Computed values

## full-Heusler Cu$_2$InMn
DFT-r2SCAN results
net spin moment: 1.00 Bohr magnetons per atom
observed: saturation moment per atom = 0.988 μB (L21, spontaneous magnetisation at 4.2 or 5 K)

## SrNiH3 (Pm-3m)
DFT-r2SCAN results
density ρ: 5.08 g/cm³
decomposition energy (negative if stable): 28 meV/atom
cohesive energy per atom: 3.15 eV/atom
total density of states (TDOS) at E$_F$: 0.18 per eV per atom

## Ge$_4$Hf$_4$ScTa (No. 83)
DFT-r2SCAN results
modulus of elasticity in shear: 90 GPa
Young's modulus: 222 GPa

## Cr$_2$MoV$_8$ (112) (No. 12)
DFT-r2SCAN results
surface energy: 2.54 J/m^2

## RhZr$_5$ (No. 63)
DFT-r2SCAN results
density ρ: 7.11 g/cm³
decomposition energy (negative if stable): 37 meV/atom
cohesive energy per atom: 5.91 eV/atom
total density of states (TDOS) at E$_F$: 1.07 per eV per atom

## phosphorus pentaselenide (P$_2$Se$_5$) (No. 43)
derived from diffusion Monte Carlo on cohesion (with LDA's fixed nodes) and from the RPA on formation and cohesion (on r2SCAN's orbitals) results
RPA underestimate of E$_{coh}$: 0.10 eV/atom

## N$_3$ScY$_2$ (No. 164)
the RPA on the bulk modulus (on r2SCAN's orbitals) results
RPA bulk modulus: 182 GPa

## Gd$_2$O$_4$Sr (No. 62)
DFT-r2SCAN results
calculated bandgap: 3.98 eV

## AlFe$_2$Y (No. 166)
DFT-r2SCAN results
maximum atomic magnetic moment μ$_{max}$: 2.50 μ_B
saturation magnetization: 0.00 T
magnitude of the spin polarisation of the Fermi-level density of states: 0.00 %
ferromagnetic stabilization energy relative to the lowest competing magnetic order: -32 meV per magnetic atom

## MgV2O5 (Cmcm)
PBEsol+DMFT at 600 K results
proportion of states on the magnetic ions at that gap's poorer edge: 82 %

## AlIn$_2$Sb$_3$ (No. 44)
r2SCAN+rVV10 results
modulus of elasticity in shear: 25 GPa
Young's modulus: 65 GPa

## As$_2$CaP (No. 2)
r2SCAN+rVV10 results
K$_0$: 49 GPa